Calculated properties

The (010) surface of In2GaSb3 (Imm2) (13.5 Å film) was studied in r2SCAN, where its electron affinity χ equals 4.1 eV.

The neutral point defect V_{Ge} (site 2 of 4) in ordered Si0.5Ge0.5 (P1, No. 1) (supercell size: 32 atoms) was studied in vdW-DF-cx, where its calculated occupied-unoccupied gap equals 0.000 eV.

Within r2SCAN, the point defect Ag_{Cd} (next to 3 S and 3 Se) in Cd4Mg2S3Se3 (P-3m1, No. 164) (25% Ag doping) (remark: doubtful) is found to have an electronic density of states near the Fermi level (within about 0.4 eV) of 0.296 states/eV per atom.

Within PBEsol, the (10-10) surface of wurtzite aluminum phosphide (P63mc, No. 186) (10.0 Å thin film) (remark: doubtful: it includes the strain energy of another functional's geometry) is found to have a γ_surf of 0.9 J m-2.

Within PBE+D3(BJ), PtPI (P3m1) is found to have an a-axis lattice constant of 3.731 Å, a density ρ of 9.267 g/cm³, a mean nearest-neighbour distance of 2.547 Å and an average interlayer spacing of 5.247 Å.

Within PBEsol, the (001) surface of CoNi (Pmmn, No. 59) (12.8 Å thin film) is found to have a net magnetization of 1.3 μ_B/atom.

When GeS (amorphous) is measured, the density is 3.31 g/cm³ (freshly precipitated powder). Within rVV10, germanium monosulfide (GeS) (R3m, No. 160) is found to have an a-axis lattice constant of 3.842 Å, a c lattice constant of 10.26 Å, a density ρ of 3.976 g/cm³, a mean nearest-neighbour distance of 2.570 Å and a mean separation ⟨d⟩ between sulfur and its 3 closest neighbors of 2.570 Å.

Experimentally, In (I4/mmm) has a mean surface energy of 0.63 J/m² (generally measured just below the melting point). The (111) surface of bcc indium (7.7 Å thin film) was studied in PBEsol (remark: doubtful: it includes the strain energy of another functional's geometry), where its γ_surf equals 0.5 J m-2.

Within PBE, the (100) surface of Hf4N3 (I4/mmm, No. 139) (9.1 Å thin film) is found to have a work function of 2.9 eV.

The point defect Sb_{Ge} in MoAlGe (P3212, No. 153) (1/9 substitution) was studied in PBEsol, where its electronic density of states near the Fermi level (within about 0.4 eV) equals 0.487 states/eV per atom.

Within HSE06@PBE, the (110) surface of Pb3S2Se (I4/mmm, No. 139) (12.2 Å thin film) is found to have an electron affinity χ of 3.2 eV.

BiSb3Se3Te3 (Pm, No. 6) was studied in PBE+D3(BJ) (remark: doubtful: the gap is so narrow that the bands may be inverted), where its average electron effective mass equals 0.11 m_e.

The neutral point defect Al_{Ni} in Ni4CuAl5 (P4/m, No. 83) (supercell size: 30 atoms) was studied in r2SCAN, where its mean radial displacement of the defect's first coordination shell (positive outward) equals 0.117 Å and its displacement d_max of the most displaced host atom equals 0.126 Å.

The neutral point defect V_{Se} in ordered PbS0.5Se0.5 (R-3m, No. 166) (52-atom supercell, referenced to the pure elements) was studied in PBEsol (remark: doubtful), where its defect formation enthalpy ΔHf equals 2.1 eV.

Within revPBE, the (111) surface of fcc silver (9.6 Å thin film) is found to have an electronic density of states near the Fermi level (within about 0.2 eV) of 0.296 states/eV per atom.

Within LDA, the (11-20) surface of Sn2CGe (R3m, No. 160) (7.8 Å thin film) is found to have an electron affinity χ of 4.2 eV.